DFT results

[r2SCAN+rVV10] SrPd₂Bi₃ (C2/m): unscreened Drude plasma energy = 3.32 eV, lowest bare plasma energy over all polarisations = 2.38 eV, lowest plasmon excitation energy = 12.25 eV, −Re(ε)/Im(ε) at a wavelength of 633 nm = 0.39, solar energy absorption of an opaque layer = 37 %, visible light transmittance of a 10 nm film = 27 %
[r²SCAN] LaNb₂N₃ (Immm): unscreened Drude plasma energy = 4.37 eV, lowest bare plasma energy over all polarisations = 3.32 eV, lowest plasmon excitation energy = 14.01 eV, solar energy absorption of an opaque layer = 48 %, visible light transmittance of a 10 nm film = 30 %, spectral width of the hyperbolic regime = 0.00 eV